Calculations on a single Ag adatom at a close-packed step of fcc Co(100) with transition-state theory on RPBE (remark: the same calculation in r2SCAN+rVV10 missed its lab check on barriers) yield a terrace diffusion hop rate per path at 25 °C of 8.9e+07 s⁻¹, a terrace diffusion hop rate per path at 100 °C of 6.4e+08 s⁻¹, a terrace diffusion hop rate per path at 250 °C of 6.1e+09 s⁻¹ and a terrace diffusion hop rate per path at 400 °C of 2.1e+10 s⁻¹.

Calculations on the etch step *TaOCl + *Cl → TaOCl2(g) (the Ta is an adatom, and takes Cl from the terrace) on Cl-covered Ta(110) (4.9 Cl atoms per nm² on the terrace) (cell area 1.23 nm²) with r2SCAN+rVV10 (remark: not checked against measurements; the open-shell product is less sure) yield an overall reaction energy to the desorbed products of 5.26 eV and a desorption energy (E_des) of the gas-phase product of 4.82 eV.

With optB88-vdW//rev-vdW-DF2, we obtain for the reaction SiCl3CH2CHCH2* → SiCl2CH2CHCH2* + Cl* on Ni/Si-terminated NiSi(010) (axes b < a < c) (remark: the same calculation in rev-vdW-DF2 missed its lab check; the saddle is mainly another motion than the bond's breaking) an activation energy from the adsorbed reactant of 0.52 eV and an apparent activation energy relative to the gas-phase reactant of -1.59 eV.

Calculations on CH2CHCHCH2* → CH2CHCCH2* + H* on Rh(211) already carrying 5.6 × 10¹⁴ O adatoms/cm² (A = 1.07 nm²) with rev-vdW-DF2 (remark: this method missed its lab check on clean surfaces' barriers; the layer rearranges into a higher form than its reference, and a lower one may exist; the search may have missed a lower arrangement of the layer) yield an activation energy from the adsorbed reactant of 1.13 eV, an activation barrier for the back reaction starting from separately adsorbed products of 0.60 eV and a change in apparent activation energy relative to the clean surface, both measured from the gas phase of 0.80 eV.

Calculations on the niobium–vacancy complex (NbZr–VO) in baddeleyite (ZrO2) (charge +1, on the O site with 3 Zr at 2.05 to 2.16 Å, atom: O with 1 Nb at 1.90 Å and 2 Zr at 2.15 to 2.28 Å, 1.9 Å from the defect) with HSE06 ΔSCF on r2SCAN geometries (remark: such values missed their lab check) yield an O 1s BE shift referenced to the same crystallographic site in the pristine host of 0.73 eV and an O 1s core-level shift with respect to the site-averaged pristine bulk value of 0.48 eV.

Calculations on an O atom (bonded to 2 In and 2 Zn at 1.92 to 2.15 Å) in amorphous phase of In-Ga-Zn-O with 2:3:1 cation stoichiometry (melt-quench model no. 8, without defects) with HSE06 on r2SCAN geometries (remark: such values missed their lab check; a learned potential made the glass) yield a C_Q (e²qQ/h) of ¹⁷O of -2.34 MHz.

Calculations on an O atom (neighbours Ga at 1.89 Å (which has 4 O), Ga at 1.90 Å (4 O), Ga at 1.96 Å (3 O); 2.48 Å from the defect) at an O vacancy holding one H (charge 0; as H on metal; the missing O was bonded to 1 In, 1 Ga and 1 Zn; nearest metals Ga at 1.8 Å, Zn at 2.2 Å, In at 2.5 Å, Zn at 3.2 Å and Ga at 3.2 Å) in amorphous phase of In-Ga-Zn-O with 1:2:1 cation stoichiometry with DFT-r2SCAN (remark: a learned potential made the glass; this form is never the stable one in HSE06) yield an integrated s spin density within the atom's PAW sphere of 0.012 electrons and an on-site p spin magnetisation within the PAW radius of 0.057 electrons.

Calculations on a free-standing (111) film of 6 cation layers cut from monoclinic (P21/c) ZrO2 (bare, doped with 2 La for Zr and 1 O vacancy per 49 Å² cell, dopants in the middle layers) with r2SCAN on r2SCAN+rVV10 geometries (remark: not checked against measurements) yield a La dopant formation energy with hexagonal La2O3 as source and monoclinic ZrO2 as sink of 0.740 eV per La and an abs. change in face-to-face E_vac offset (doped vs. undoped) of 0.46 eV.

With rev-vdW-DF2, we obtain for Si2Cl6 on the Si-terminated PtSi(011) surface (axes b < a < c) with a precoverage of 17.7 Pt per nm² (A = 1.58 nm²) (remark: this method missed its lab check on clean surfaces) an adsorption energy (negative values indicate binding) of -0.77 eV.

With HSE06 on r2SCAN geometries, we obtain for a metal with a share of the trapped electrons at an O vacancy (charge 0) in amorphous In-Ga-Zn oxide (In:Ga:Zn = 5:1:6) (remark: such values missed their lab check; a learned potential made the glass; some sites may ionize in a larger cell; some sites include a lasting rearrangement of the glass) a maximum absolute ⁷¹Ga quadrupolar coupling constant C_Q among 7 sites where that atom is Ga of 22.9 MHz and a 1σ spread in the absolute ⁷¹Ga quadrupole coupling constant C_Q across 7 sites where the atom is Ga of 4.3 MHz.

Calculations on ZnEt2 adsorbed on GaN(10-10), with one NH2 on each top Ga and one H on each top N (molecular adsorption, coverage 1.01 nm⁻²) with RPBE-D3//r2SCAN+rVV10 (remark: not checked against measurements) yield an E_ads (negative for stable adsorption) of -0.72 eV.

With PBE0-D3(BJ)/SMD//B3LYP-D4, we obtain for the aqueous cleavage of the Sn-O bond of Sn(OH)-OSnOH (a cluster model of SnO) by HF (3 further explicit waters, etchant at 1 mol/L, a path on which the metal first binds the new group) (remark: this method missed its lab check; includes the metal's uptake of water; the metal may hold too few waters; forms with a further bridge, which can be much lower, were left out) a free energy of the pre-reaction complex with respect to the isolated reactants at 25 °C of -88.2 kJ/mol, a free energy of the Sn–F bond-forming transition state TS1 relative to the isolated reactants at 25 °C of -73.3 kJ/mol, a free energy at 25 °C of the intermediate with the bond unbroken and a new non-aqua ligand on the metal centre, relative to the isolated reactants of -109.3 kJ/mol and a G_rel of the product complex (25 °C, reference: infinitely separated reactants) of -83.2 kJ/mol.